Calculated properties

formula, space group, case, method, remark, result
3C-silicon carbide, -, "substitutional Fe impurity at the Si site (Fe_Si), 3C polytype, charge 0, spin 2, about C3v symmetry", r2SCAN on HSE06 geometries, may be spin-contaminated, net unpaired spin on all carbon atoms combined 0.40 electrons; net unpaired spin on all iron atoms combined 3.35 electrons; net unpaired spin on all silicon atoms combined 0.25 electrons
monoclinic zirconia, P21/c, "Hf-C pair (Hf_Zr–C_O), charge +1, spin 1/2, on the O site with 3 Zr at a mean 2.09 Å, about C1 symmetry", PBEsol on HSE06 geometries, -, net unpaired spin on all carbon atoms combined 0.64 electrons; net unpaired spin on all hafnium atoms combined 0.02 electrons; net unpaired spin on all oxygen atoms combined 0.25 electrons; net unpaired spin on all zirconium atoms combined 0.09 electrons
diamond (carbon), -, "substitutional Tc impurity (Tc_C), charge +1, spin 1, about Td symmetry", DD-PBE0 on HSE06 geometries, -, net unpaired spin on all carbon atoms combined 0.45 electrons; net unpaired spin on all technetium atoms combined 1.55 electrons
ordered Hf0.5Zr0.5O2, Pc, "Ta-C pair (Ta_Hf–C_O), polar orthorhombic phase, Hf and Zr in alternate (001) planes, charge 0, spin 1/2, on the O site with 2 Hf and 1 Zr at a mean 2.11 Å, about C1 symmetry", r2SCAN on HSE06 geometries, this charge is never the stable one, net unpaired spin on all carbon atoms combined 0.67 electrons; net unpaired spin on all hafnium atoms combined 0.01 electrons; net unpaired spin on all oxygen atoms combined 0.25 electrons; net unpaired spin on all tantalum atoms combined 0.06 electrons; net unpaired spin on all zirconium atoms combined 0.01 electrons
β-Si3N4, P63/m, "C on N's site next to Mg on Si's site, charge 0, spin 1/2, on the N site with 3 Si at a mean 1.73 Å, about C1 symmetry", PBEsol on HSE06 geometries, -, net unpaired spin on all carbon atoms combined 0.59 electrons; net unpaired spin on all magnesium atoms combined 0.05 electrons; net unpaired spin on all nitrogen atoms combined 0.29 electrons; net unpaired spin on all silicon atoms combined 0.07 electrons
β-Ga2O3, C2/m, "C on O's site next to a vacancy of O, charge -1, spin 1/2, on the O site with 3 Ga at a mean 1.91 Å and the O site with 4 Ga at a mean 2.01 Å, about Cs symmetry", DD-PBE0 on HSE06 geometries, this charge is never the stable one, net unpaired spin on all carbon atoms combined 0.05 electrons; net unpaired spin on all gallium atoms combined 0.63 electrons; net unpaired spin on all oxygen atoms combined 0.32 electrons
monoclinic hafnium oxide, P21/c, "Mg-C pair (Mg_Hf–C_O), charge +1, spin 1/2, on the O site with 3 Hf at a mean 2.08 Å, about C1 symmetry", DD-PBE0 on HSE06 geometries, -, net unpaired spin on all carbon atoms combined 0.59 electrons; net unpaired spin on all hafnium atoms combined 0.06 electrons; net unpaired spin on all magnesium atoms combined 0.05 electrons; net unpaired spin on all oxygen atoms combined 0.29 electrons
Ge (germanium), -, "C interstitial (C_i), at the measured lattice, charge +1, spin 1/2, about C2v symmetry", r2SCAN on HSE06 geometries, -, net unpaired spin on all carbon atoms combined 0.67 electrons; net unpaired spin on all germanium atoms combined 0.33 electrons